Calculations on wurtzite ZnO (P63mc) with DFT (r2SCAN) (remark: the highest of several in any direction) yield a LO phonon frequency at Γ of 569 cm⁻¹. In the lab, it shows a zone-centre LO phonon of 588 cm⁻¹ (wurtzite, 298 K, E1, Raman).
Calculations on Cr2O3 (R-3c) with BLYP (remark: the highest of several in any direction) yield a LO phonon frequency at Γ of 624 cm⁻¹.
Calculations on 1T-zirconium diselenide with r2SCANh (remark: the highest of several in any direction) yield a LO phonon frequency at Γ of 266 cm⁻¹.
Calculations on WOCl4 (I4) with RPBE (remark: the highest of several in any direction) yield a LO phonon frequency at Γ of 1009 cm⁻¹.
Calculations on SrFe12O19 (P63/mmc) with r2SCAN+rVV10 (remark: the highest of several in any direction; with HSE06's ε∞) yield a LO phonon frequency at Γ of 740 cm⁻¹.
With DFT (r2SCAN), we obtain for scheelite-type barium tungstate (I4_1/a, tetragonal) (remark: the highest of several in any direction) a LO phonon frequency at Γ of 901 cm⁻¹.
With BLYP, we obtain for cubic neodymium zirconate (Fd-3m, cubic) (remark: the highest of several) a LO phonon frequency at Γ of 630 cm⁻¹.
Calculations on rock salt titanium nitride with rev-vdW-DF2 (remark: the same as its TO mode, since it is a metal in this method) yield a LO phonon frequency at Γ of 526 cm⁻¹.
With DFT-PBEsol, we obtain for chalcopyrite zinc tin phosphide (remark: the highest of several in any direction) a LO phonon frequency at Γ of 351 cm⁻¹.
With revPBE+D3, we obtain for rhombohedral manganese bismuth telluride (R-3m, rhombohedral) (remark: D3 may have made this false; the highest of several in any direction) a LO phonon frequency at Γ of 157 cm⁻¹.
With PBE0, we obtain for B1 lanthanum monosulfide (remark: the same as its TO mode, since it is a metal in this method) a LO phonon frequency at Γ of 265 cm⁻¹.
Calculations on 1T-platinum disulfide with RPBE (remark: it relaxed far from the starting structure; the highest of several in any direction) yield a LO phonon frequency at Γ of 313 cm⁻¹.
Calculations on delafossite LaCuO2 with DFT-PBEsol (remark: the highest of several in any direction) yield a LO phonon frequency at Γ of 695 cm⁻¹.
With PBEsol+U, on the crystal relaxed again in that, we obtain for perovskite potassium cobalt fluoride (remark: the highest of several) a LO phonon frequency at Γ of 513 cm⁻¹.
With r2SCAN+D4, we obtain for cubic KTO (Pm-3m, cubic) (remark: the highest of several) a LO phonon frequency at Γ of 803 cm⁻¹.
Calculations on sellaite (magnesium fluoride) with HSEsol (remark: the highest of several in any direction) yield a LO phonon frequency at Γ of 630 cm⁻¹.
Calculations on spinel zinc cobaltite with PBE+U (remark: the highest of several) yield a LO phonon frequency at Γ of 678 cm⁻¹.
With r2SCAN+D3, we obtain for tetragonal trimanganese tetraoxide (I4_1/amd, tetragonal) (remark: D3 may have made this false; the highest of several in any direction; with HSE06's ε∞) a LO phonon frequency at Γ of 712 cm⁻¹.
Calculations on Ba2CuTeO6 (C2/m) with revPBE (remark: it relaxed far from the starting structure; the highest of several in any direction) yield a LO phonon frequency at Γ of 637 cm⁻¹.
Calculations on ilmenite nickel(II) titanate (R-3, rhombohedral) with DFT-PBE (remark: the highest of several in any direction) yield a LO phonon frequency at Γ of 682 cm⁻¹.
Calculations on perovskite KCuF3 (I4/mcm) with r2SCAN+rVV10 (remark: the highest of several in any direction; with HSE06's ε∞) yield a LO phonon frequency at Γ of 576 cm⁻¹.
Calculations on cubic silicon pyrophosphate (Pa-3, cubic) with r2SCAN+D3 (remark: the highest of several) yield a LO phonon frequency at Γ of 1353 cm⁻¹.
With DFT (r2SCAN), we obtain for wurtzite gallium nitride (P6_3mc, hexagonal) (remark: the highest of several in any direction) a LO phonon frequency at Γ of 739 cm⁻¹. Experimentally, it has a zone-centre LO phonon of 92.4 meV (wurtzite).
Calculations on CuFeS2 (I-42d) with B3LYP (remark: the highest of several in any direction) yield a LO phonon frequency at Γ of 378 cm⁻¹.
Calculations on monoclinic zinc tungstate with B3LYP (remark: the highest of several in any direction) yield a LO phonon frequency at Γ of 902 cm⁻¹.
Calculations on rock-salt EuSe (Fm-3m) with vdW-DF-cx (remark: the same as its TO mode, since it is a metal in this method) yield a LO phonon frequency at Γ of 150 cm⁻¹. In the lab, it shows a zone-centre LO phonon of 182 cm⁻¹ (face centered cubic).
Calculations on rutile-type zinc fluoride with RPBE (remark: the highest of several in any direction) yield a LO phonon frequency at Γ of 437 cm⁻¹.
With revPBE+D3, we obtain for monoclinic potassium lead chloride (P2_1/c, monoclinic) (remark: it relaxed far from the starting structure; the highest of several in any direction) a LO phonon frequency at Γ of 225 cm⁻¹.
With DFT (LDA), we obtain for double perovskite Cs2NaFeCl6 (Fm-3m) (remark: the highest of several) a LO phonon frequency at Γ of 302 cm⁻¹.
With r2SCANh, we obtain for orthorhombic BiCu3S3 (P2_12_12_1, orthorhombic) (remark: the highest of several in any direction) a LO phonon frequency at Γ of 345 cm⁻¹.
Calculations on B1 niobium monocarbide with OFR2 (remark: the same as its TO mode, since it is a metal in this method) yield a LO phonon frequency at Γ of 521 cm⁻¹.
Calculations on trigonal rubidium hexafluorozirconate (P-3m1, trigonal) with DFT (r2SCAN) (remark: the highest of several in any direction) yield a LO phonon frequency at Γ of 583 cm⁻¹.